| Compound | Space group | Case | observed | Theory | Remark | Result |
|---|---|---|---|---|---|---|
| (11-20)-oriented trigonal LiCuClBr surface | No. 156 | 3.9-Å-thick slab | - | GGA-PBE | - | CBM depth below vacuum 2.57 eV |
| rhombohedral Li4TaBiNb2O12 | No. 146 | - | - | GGA-PBEsol | - | elastic stiffness coefficient c44 81.65 GPa; isotropic Poisson ratio (VRH) 0.230; longitudinal wave speed cL in a polycrystal 6.009 km/s; vt (polycrystal) 3.557 km/s; Debye temperature derived from elastic moduli 531.5 K |
| TiSSe | - | 2D form | - | GGA-PBEsol | - | WF 5.43 eV |
| orthorhombic YVSi2 | No. 26 | - | - | DFT-LDA | doubtful: it includes the strain energy of another functional's geometry | E_form -0.46 eV atom⁻¹ |
| (001)-oriented NaCl-type tin arsenide surface | - | 17.1-Å-thick slab | - | GGA-PBEsol | - | mean NN distance 2.810 Å; film thickness (nucleus to nucleus) 14.47 Å; smallest interatomic separation 2.753 Å |
| monoclinic Hf2Ti2CN | No. 6 | - | - | GGA-PBEsol | - | mean density of states in a window of roughly ±0.4 eV centred on EF 0.561 states/eV per atom |
| ferrite (iron) | - | (001)-oriented surface, 4.2-Å-thick slab | Fe (δ, Im-3m): mean surface energy = 2.08 J/m² (solid at melting point) | PW91 | doubtful: it includes the strain energy of another functional's geometry | γ_surf 2.51 J/m^2 |
| (11-20)-oriented trigonal InAlSb2 surface | No. 156 | 6.7-Å-thick slab | - | DFT-LDA | - | VBM depth below vacuum 5.10 eV |